rSCAN predicts that ordered AlAs0.5P0.5 [P4/mmm] (remark: doubtful: the cell and its end members may not have kept one structure) has an energy of mixing from AlAs and AlP in the Fm-3m structure of 18.68 meV/atom.